DFT results

Crystal; Case; Functional; Remark; Result
a-GaZnO (Ga:Zn = 5:1); "O atom (bonded to 2 Ga and 2 Zn; 3.25 Å from the defect) at interstitial H (charge +1; as a hydroxyl; nearest metals Ga at 2.5 Å, Zn at 2.6 Å, Ga at 2.8 Å, Ga at 3.4 Å and Zn at 3.5 Å)"; r2SCAN meta-GGA; "not checked against measurements; a learned potential made the glass; includes a lasting rearrangement of the glass; without the cell's charged background, about 0.2 eV higher per unit of positive charge; with the core hole its sign may differ"; "initial-state O 1s core-level binding energy shift relative to the O average in the defect-free film 0.19 eV; O 1s binding energy shift without final-state effects, relative to the same atom in the absence of the defect -0.26 eV"
HfO2/SiO2 on Si0.5Ge0.5(001) strained to Si; "Si atom (bonded to 4 O at 1.60 to 1.68 Å; 2.6 Å into the amorphous SiO2 from the SiO2/HfO2 interface nearest the channel's lower face) in a stack"; HSE06 ΔSCF; "atoms' shifts narrowly missed their lab check; one small model of the interface; the alloy is an ordered stand-in; the frozen core made Si's shifts 12% too large in test molecules; includes this model's interface dipole"; Si 2p BE shift (reference: mean peak position inside the Si₀.₅Ge₀.₅) 4.60 eV
wurtzite GaN with Ca on 8.33% of the cation sites and Zr on 8.33% of the cation sites; (0001) film at -2% biaxial strain, one quasi-random Ga40Ca4Zr4N48 cell, single domain; r2SCAN+rVV10; -; "e33 (clamped-ion) -0.94 C/m2; internal-strain part of the piezoelectric stress constant e33 1.69 C/m2; clamped-ion component C33 of the elastic tensor 428 GPa"
non-crystalline In–Ga–Zn oxide with [In]:[Ga]:[Zn] = 3:1:2; "O atom (bonded to 1 In and 2 Zn; 2.31 Å from the defect) at interstitial H (charge -1; as a hydroxyl; nearest metals Zn at 2.4 Å, Zn at 2.4 Å, Zn at 2.6 Å, In at 2.6 Å and In at 2.7 Å)"; HSE06 on r2SCAN geometries; "such values missed their lab check; a learned potential made the glass; it may ionize in a larger cell; metals trap two of the electrons, and in HSE06 such forms are almost never as stable as charge +1"; C_Q (e²qQ/h) of ¹⁷O 4.70 MHz